Computed values

r2SCAN+D4 gives the (11-20) surface of CdInPSe [R3m] (6.3 Å film) an E_vac − E_VBM of 5.65 eV.
HSEsol predicts that Mg2Zn3SSe4 (010) [Cm] (4.0 Å film) has an E_vac − E_VBM of 6.79 eV.
HISS+SOC gives a (100)-oriented film of K2CaBr4 (about 12 Å thick (on the ordered crystal's own axes), with Cl for the outermost Br) an E_vac − E_VBM of 7.01 eV.
PBEsol+D3(BJ) predicts that B2NP (110) [Pmc2_1] (12.5 Å film) has an E_vac − E_VBM of 5.14 eV.
HSE06+D3 gives a sheet of LaFAt2 [R3m] (4 layers) (remark: doubtful: the result may have an error that comes from the set-up or the analysis) an E_vac − E_VBM of 6.31 eV.
r2SCAN predicts that Cd3Zn2S2Se3 (11-20) [R3m] (6.1 Å film) has an E_vac − E_VBM of 6.01 eV.
r2SCAN gives Cs2ThI6 (111) [Fm-3m] (13.7 Å film) an E_vac − E_VBM of 6.18 eV.
HSE12 gives ordered PbSe0.5Te0.5 (001) [P4/nmm] (12.6 Å film) an E_vac − E_VBM of 4.79 eV.
r2SCAN gives ScGa2N3 (110) [Cmc2_1] (9.7 Å film) an E_vac − E_VBM of 4.94 eV.
r2SCAN gives a (10-10)-oriented film of MgCd2S3 (about 10 Å thick ({211} on the underlying cubic axes), with Hg for the outermost Cd) an E_vac − E_VBM of 5.57 eV.
r2SCAN+rVV10 predicts that SrCaCr2O8 (100) [I-4m2] (7.4 Å film) has an E_vac − E_VBM of 7.61 eV.
r2SCAN+D3(BJ) gives a 2D form of ordered PtS0.5Se1.5 [Cm] (2 layers) (remark: doubtful) an E_vac − E_VBM of 5.63 eV.